Calculations on an unsupported (010) nanosheet comprising 6 cationic layers of orthorhombic Pca21-Hf0.5Zr0.5O2 (polar axis c, Hf and Zr in alternate planes, 2×1 cell, bare) with r2SCAN+rVV10 (remark: the same calculation in HSE06 missed its lab check; the k-mesh can miss a band edge) yield an ionisation energy from the bulk band edge (mean of both faces) of 8.39 eV.
With one-shot HSE06 on r2SCAN+rVV10 orbitals and geometries, we obtain for an unsupported (100) nanosheet comprising 2 cationic layers of orthorhombic Pca21-ZrO2 (polar axis c, with 2 × (O replaced by 2 F) on each face per 26 Å² cell) (remark: not checked against measurements; the k-mesh can miss a band edge) an average ionization potential of the two surfaces of 10.48 eV, an average electron affinity (EA) of the top and bottom surfaces of 4.26 eV and a calculated bandgap (counting any surface states) of 6.23 eV.
With one-shot HSE06 on r2SCAN+rVV10 orbitals and geometries, we obtain for an antipolar Pbca HfO2 (010) slab in vacuum (4 cation layers) (indexed on a 10.0 × 5.2 × 5.0 Å cell, bare) (remark: this method missed its lab check; it may have no barrier to the lower form; only metastable; the k-mesh can miss a band edge) an ionisation energy from the bulk band edge (mean of both faces) of 9.98 eV.
With one-shot HSE06 on r2SCAN+rVV10 orbitals and geometries, we obtain for a substrate-free ultrathin film of anatase-type TiO2 (parent space group I41/amd, (100) orientation, 8 cation layers) (at +2% biaxial strain, bare) (remark: this method missed its lab check; the k-mesh can miss a band edge) an ionisation energy from the bulk band edge (mean of both faces) of 8.15 eV.